Na3Cu5O4 in Cm, neutral Cu-on-Na antisite defect (Cu_Na) (10-fold site), 24-atom cell, from the pure elements by RPBE (remark: doubtful: it includes the strain energy of another functional's geometry) => formation energy 1.22 eV
MgZnO2 in P3m1, neutral Mg interstitial, 36-atom cell, from the pure elements by PBEsol => formation energy 0.89 eV
Ta3NbN4O4 in Cm, neutral Ta interstitial, 36-atom cell, from the pure elements by PBEsol => formation energy 1.00 eV
Mo2SSe3 in P3m1, neutral missing Mo atom (v_Mo) (next to 3 S and 3 Se), 24-atom cell, from the pure elements by PBE+D3(BJ) => formation energy 5.82 eV
PtSeTe in P3m1, neutral Pt-on-Te antisite defect (Pt_Te), 27-atom cell, from the pure elements by PBEsol => formation energy 1.42 eV
InAl3NAs3 in Cm, neutral In-on-As antisite (site 1 of 2), 32-atom cell, from the pure elements by PBEsol => formation energy 2.29 eV
Si7C in P-43m, neutral Si-on-C antisite defect (Si_C), 32-atom cell, Si-rich by LDA (remark: doubtful: it includes the strain energy of another functional's geometry) => formation energy -0.58 eV
InSi2TaO8 in I-4m2, neutral Si vacancy (site 2 of 2), 36-atom cell, from the pure elements by BLYP (remark: doubtful: it includes the strain energy of another functional's geometry) => formation energy 13.07 eV
Ga8Se7S in P1, neutral Ga vacancy (site 1 of 8), 32-atom cell, from the pure elements by PBE+D3 (remark: doubtful: it includes the strain energy of another functional's geometry) => formation energy 2.20 eV
InGa5P6 in Cm, neutral missing P atom (v_P) (site 4 of 4), 36-atom cell, from the pure elements by PET-OMat-S (machine-learned potential) => formation energy 3.24 eV
In3Al2P3As2 in Cm, neutral missing In atom (v_In) (site 1 of 3), 30-atom cell, from the pure elements by PET-OMAD-S+D3(BJ) (machine-learned potential) => formation energy 3.53 eV
HfGe5N8 in I-4, neutral missing N atom (v_N) (next to 2 Ge and 1 Hf), 28-atom cell, from the pure elements by PBE (remark: doubtful: it includes the strain energy of another functional's geometry) => formation energy 1.07 eV
Sb2Te3, neutral Te vacancy (6-fold site) in a sheet, under -2% of biaxial strain in its plane, 45-atom cell, Sb-rich by RPBE (remark: doubtful: it includes the strain energy of another functional's geometry) => formation energy 1.10 eV
fluorite-type lanthanum dihydride in Fm-3m, neutral missing H atom (v_H), 48-atom cell, H-rich by r2SCAN => formation energy 1.55 eV
Zr2GeSiO8 in I-4, neutral missing O atom (v_O) (next to 1 Si), 24-atom cell, from the pure elements by PBEsol (remark: doubtful: it includes the strain energy of another functional's geometry) => formation energy 5.90 eV
A15 Zr3Sn in Pm-3n, neutral Zr-on-Sn antisite defect (Zr_Sn), 32-atom cell, Zr-rich by MACE-MPA-0 (machine-learned potential) => formation energy 0.36 eV
Hf10CuSn7 in P-31m, neutral Sn-on-Hf antisite defect (Sn_Hf) (14-fold site), 36-atom cell, from the pure elements by PET-MAD-S 1.6 (machine-learned potential) => formation energy 1.58 eV
SiO2 (silica) in P1, neutral missing O atom (v_O) (site 4 of 8), 24-atom cell, O-rich by PBEsol => formation energy 5.63 eV
Zn4S2SeTe in Pm, neutral Zn-on-Te antisite defect (Zn_Te), 32-atom cell, from the pure elements by SevenNet-l3i5 (machine-learned potential) => formation energy 2.40 eV
YRu2Si2 in I4/mmm, neutral missing Si atom (v_Si), 25-atom cell, from the pure elements by PBEsol => formation energy 4.78 eV
4H-silver in P63/mmc, neutral Ag vacancy (v_Ag) (site 1 of 2), 36-atom cell, from the pure elements by PBEsol (remark: doubtful) => formation energy 1.05 eV
Sc7AlN8 in C2/m, neutral missing N atom (v_N) (site 3 of 4), 32-atom cell, from the pure elements by SevenNet-l3i5 (machine-learned potential) => formation energy 3.46 eV
Mg2SSe in R3m, neutral O interstitial (O_i), 32-atom cell, from the pure elements by SevenNet-0 (machine-learned potential) => formation energy -0.53 eV
NbMoS2Se2 in P-6m2, neutral Mo-on-Se antisite defect (Mo_Se), 24-atom cell, from the pure elements by optB88-vdW (remark: doubtful: it includes the strain energy of another functional's geometry) => formation energy 3.63 eV
Ga3AlO6 in Cm, neutral missing O atom (v_O) (site 5 of 6), 30-atom cell, from the pure elements by PBEsol => formation energy 4.37 eV
IrPt2Ni5Si8 in Pm, neutral missing Pt atom (v_Pt) (next to 1 Ir, 2 Ni, 1 Pt and 6 Si), 32-atom cell, from the pure elements by PBEsol => formation energy 2.32 eV
wurtzite-derived magnesium germanium nitride, neutral missing N atom (v_N) (site 1 of 2), 32-atom cell, from the pure elements by PBEsol (remark: doubtful: it includes the strain energy of another functional's geometry) => formation energy 3.48 eV
MnS (manganese sulfide) in R-3m, neutral missing S atom (v_S), 28-atom cell, Mn-rich by PBE (remark: doubtful: it includes the strain energy of another functional's geometry) => formation energy 1.48 eV
Pt3PdSi2 in C222, neutral Pt vacancy (site 3 of 3), 24-atom cell, from the pure elements by TPSS (remark: doubtful: it includes the strain energy of another functional's geometry) => formation energy 2.20 eV
RuCuAl4 in P4/mmm, neutral missing Ru atom (v_Ru), 24-atom cell, from the pure elements by PET-OMAD-S (machine-learned potential) => formation energy 2.35 eV
Mg2ZnO3 in Immm, neutral Zn-on-Mg antisite defect (Zn_Mg), under +1.5% of biaxial strain in the (001) plane ({110} on the underlying cubic axes), 30-atom cell, from the pure elements by PBE+D3(BJ) (remark: doubtful: it includes the strain energy of another functional's geometry) => formation energy 2.75 eV
In2SeS in P-6m2, neutral missing Se atom (v_Se), 32-atom cell, from the pure elements by PET-OMAD-S (machine-learned potential) (remark: doubtful: it includes the strain energy of another functional's geometry) => formation energy 2.23 eV